Simulation summary

PBE0-D3(BJ)//ωB97X-D3(BJ) predicts that the gas-phase dissociative electron attachment e⁻ + Al(allyl)3 → Al(allyl)2⁻ + allyl (remark: not checked against measurements) has a minimum energy thermochemically required for the reaction at 0 K of 1.35 eV.
DFT (PBEsol) predicts that Sr-substituted m-phase HfO2 (P21/c) with a Sr cation fraction of 3.12% and a compensating O-vacancy fraction of 1.56% (clamped to the polar phase's (001) plane at +1% biaxial strain, in its own lowest orientation, one quasi-random Hf31SrO63 cell) (remark: not checked against measurements) has a shortest pseudocubic lattice parameter of 5.073 Å, an intermediate axis length of the pseudocubic unit cell of 5.237 Å and a maximum pseudocubic lattice parameter of 5.292 Å.
CCSD(T)//ωB97X-D3(BJ) predicts that ion-pair production in the gas phase (e + IrCl3(NH2) → IrCl2(NH2)⁺ + Cl⁻ + e) (remark: not checked against measurements) has a minimum energy thermochemically required for the reaction at 0 K of 7.42 eV.
r2SCAN on r2SCAN+rVV10 geometries gives an isolated slab with 6 metal-atom layers built from bulk P21/c HfO2 in the (-111) orientation (bare, doped with 1 Ba for Hf and 1 O vacancy per 44 Å² cell, dopants in the middle layers) (remark: not checked against measurements) a solution energy (taking up rock-salt BaO and giving off monoclinic HfO2) of 2.186 eV per Ba and a magnitude of the change in the vacuum-level step ΔE_vac due to doping of 0.36 eV.
DFT (r2SCAN) predicts that F on O's site next to Ga on Al's site in α-Al2O3 in R-3c (charge +1) (remark: such values missed their lab check) has an O 1s E_B(defective) − E_B(pristine) in the initial-state picture for an atom 2.0 Å from the defect centre of 0.88 eV, an initial-state ΔE_B(O 1s) w.r.t. perfect crystal (avg. of 2 atoms at r = 2.1 Å from defect center, lower-valued of 2 site types at this r) of 0.70 eV, an O 1s BE shift vs. defect-free bulk in the initial-state approximation (single atom 2.1 Å from the defect centre, higher-valued of 2 environments at this distance) of 0.78 eV, an O 1s E_B(defective) − E_B(pristine) in the initial-state picture for an atom 2.8 Å from the defect centre of 0.49 eV, an O 1s E_B(defective) − E_B(pristine) in the initial-state picture for an atom 2.9 Å from the defect centre of 0.76 eV and an oxygen 1s initial-state core-level shift (CLS) in binding energy with respect to the pristine crystal, for the one atom with the lower value among 2 inequivalent types 3.2 Å from the center of the defect of 0.46 eV.
ωB97M(2)//PBE0-D3(BJ) predicts that the gas-phase reaction SiCl3(StBu) → SiCl3(SH) + Me2C=CH2 (remark: not checked against measurements) has an enthalpy of activation at 298 K (one step) of 188.9 kJ/mol.
HSE06-D3(BJ)//r2SCAN+rVV10 predicts that MoOCl4 adsorbed on a full inhibitor layer of trimethoxy(propyl)silane (bound by Si(nPr)(OMe)3 + H* → SiC5H13O2* + CH4O; 2.8 per nm²), less one molecule per cell, on OH-terminated amorphous SiO2 (4.1 OH nm⁻²) (1.45 nm² cell) (remark: not checked against measurements; one patch of a glass that a learned potential made; the slab has a lower form) has an E_ads of the molecule (negative = bound) of -1.09 eV.
DFT (r2SCAN) gives the asymmetric (-5 -3 4)/(-3 2 1) grain boundary (misorientation 31°) in θ-CuAl2 decorated with O interstitials (site ranked 1 of 88 from the most stable by a learned potential, 0.91 solute atoms per nm²) (remark: not checked against measurements) an E_seg (vs. most stable site in bulk CuAl2, negative = bound) of -0.32 eV.
ωB97M-V//ωB97X-D3(BJ) gives the gas-phase dissociative electron attachment e⁻ + ScCl2(SMe) → ScCl2⁻ + SMe (remark: not checked against measurements) a minimum energy thermochemically required for the reaction at 0 K of 2.04 eV.
optB88-vdW//rev-vdW-DF2 gives the reaction Ni(CH3CH(CH2)CH3)Cl* → NiCl* + CH3CH(CH2)CH3* on Al/Ni-terminated NiAl(110) (remark: this method puts whole depositions too far uphill) a reaction energy for separately adsorbed reactants and products of 0.47 eV.
HSE06 on r2SCAN geometries predicts that the non-dissociated screw dislocation in ZnTe in F-43m (Burgers vector 1/2⟨110⟩, line along ⟨110⟩, core structure: shuffle set, in the middle of a six-membered ring, dipole array with cores 21 Å apart) (remark: the same calculation in r2SCAN missed its lab check) has a core energy relative to the lowest-energy core structure in r2SCAN of 0.011 eV/Å.
RPBE//r2SCAN+rVV10 predicts that the reaction Cl* + H* → HCl(g) (recombinative desorption) at neighbouring atoms of two dimers in one row (Ge-Cl and Ge-H) on otherwise clean Si(001)-2×1, with its top three layers of Ge (2.36 nm² cell) (remark: r2SCAN+rVV10 missed its lab check on barriers; a state with two lone dangling bonds may have a lower, spin-polarized form) has an activation energy of 1.06 eV and an effective energy barrier including the desorption step (largest climb from any state to any later state) of 1.06 eV.
ωB97M-V//r2SCAN+rVV10 gives TiI4 adsorbed on amorphous Si3N4 with 4.3×10¹⁴ cm⁻² NH2 and 4.3×10¹⁴ cm⁻² NH (1.16 nm² cell) (remark: not checked against measurements; one patch of a glass that a learned potential made; the slab has a lower form) an E_ads of the molecule (negative = bound) of -1.51 eV.
DFT (r2SCAN) predicts that an O atom (bonded to 4 Zn; 3.42 Å from the defect) at an O vacancy holding one H (charge +1; as H on metal; the missing O was bonded to 1 In and 3 Zn; nearest metals Zn at 1.9 Å, In at 2.1 Å, Zn at 2.3 Å, Zn at 2.8 Å and Zn at 3.2 Å) in amorphous InZnO_x (In/Zn = 1/3) (remark: such values missed their lab check; a learned potential made the glass) has a ¹⁷O C_Q of 3.48 MHz and an asymmetry η_Q of the quadrupole coupling tensor of 0.84.
PBEsol on r2SCAN geometries gives the single-layer Shockley stacking fault, (4,2) in Zhdanov's notation, in the (0001) plane of SiC in P6_3mc (6H polytype, Zhdanov numbers counted towards the Si face, with 10×10²⁰ free electrons per cm³) (remark: not checked against measurements) a fault energy per unit area of -22.7 mJ/m².
one-shot HSE06 on r2SCAN+rVV10 orbitals and geometries predicts that a vacuum-separated HfO2 (101) slab containing 8 cation planes and constructed from the non-centrosymmetric orthorhombic structure (space group Pca2_1) (polar axis c, with 1 HF taken up on each face per 36 Å² cell) (remark: this method missed its lab check; sensitive to the arrangement of H; the k-mesh can miss a band edge) has an ionization energy from the bulk VBM at the positive polar surface of 7.35 eV and an ionisation energy I from bulk E_v at the surface with negative bound charge of 9.96 eV.